First-principles data

Within r²SCAN+rVV10, tetragonal (P42/nmc) HfO2 with Sb on 18.8% of the cation sites and compensating vacancies on 4.69% of the O sites (stress-free, one quasi-random Hf26Sb6O61 cell) (remark: not checked against measurements; the tetragonal cell is distorted, and is tetragonal only on average) is found to have a shortest edge of the pseudocubic cell of 5.111 Å, a middle edge of the pseudocubic cell of 5.119 Å and a longest edge of the pseudocubic cell of 5.210 Å.
Within harmonic transition-state theory on optB88-vdW//rev-vdW-DF2, the reaction (Cp)* → CHCHCHCHCH* on Rh(111) (remark: the same calculation in rev-vdW-DF2 missed its lab check on barriers) is found to have a log10 of the forward rate constant in s⁻¹ (200 °C) of 0.9, a log10 of the forward rate constant in s⁻¹ (300 °C) of 3.0, a log10 of the forward rate constant in s⁻¹ (400 °C) of 4.6 and a log10 of the backward rate constant in s⁻¹ (300 °C) of 6.4.
Within r²SCAN ΔSCF, an O atom (neighbours In at 2.09 Å (which has 6 O), In at 2.09 Å (6 O), In at 2.16 Å (6 O)) in low-density a-InGaZnO$_4$ (ρ = 5.53 g/cm³) (pristine structure from quench run 3) (remark: not checked against measurements; a learned potential made the glass) is found to have a core-level O 1s binding-energy shift (relative to its element's mean in the defect-free film) of -0.68 eV.
The Sn$_{\mathrm{Si}}$-H$_{\mathrm{i}}$ associate in low quartz (SiO$_2$) (charge 0, spin 1/2, about C1 symmetry, nucleus: H with 1 O at 0.97 Å, part of the defect, 2.72 Å from the atom with the most spin) was studied in hybrid DFT (HSE06), where its isotropic ¹H hyperfine coupling a equals 0.25 MHz, its axial ¹H hyperfine coupling b (A∥ = a + 2b) equals 1.61 MHz and its net spin on the atom (in its Voronoi cell) equals 0.001 electrons.
Within hybrid DFT (HSE06), H interstitial in amorphous Ga-Zn-O (Ga:Zn = 1:1) (mean of 9 sites, hydroxyl O bonded to 1 Ga + 2 Zn, E$_F$ = E$_{CBM}$, relative to ½H$_2$) (remark: a learned potential made the glass; not checked against measurements) is found to have a formation energy (charge +1) of 0.03 eV.
An ordered monolayer of the amine C12H27N (R-NH2 → RNH2*, R = dodecyl) on unmodified molybdenum (110) (areal density 3.58 nm⁻², 1-molecule supercell) was studied in BEEF-vdW on rev-vdW-DF2 geometries (remark: not checked against measurements), where its reaction energy per molecule (from the uncoated surface and the gas, negative if favourable) equals -1.58 eV and its work function of the uncoated surface equals 4.79 eV.
Within rev-vdW-DF2, orthorhombic Pd$_5$Al$_3$ (space group Pbam) (remark: not checked against measurements; counts from a falsely ferromagnetic state of an element) is found to have a harmonic free energy of formation at 200 °C of -0.844 eV/atom, a harmonic free energy of formation at 300 °C of -0.844 eV/atom and a harmonic free energy of formation at 400 °C of -0.844 eV/atom.
Within DD-RSH-CAM, the Er$_{\mathrm{Zr}}$ defect in orthorhombic HfZrO$_4$ (space group Cmmm) (remark: a lower state may be missing; this method missed its lab check; 4f levels left out) is found to have a transition level above valence band (0/-1) of 1.30 eV and a transition level below conduction band (0/-1) of 5.15 eV.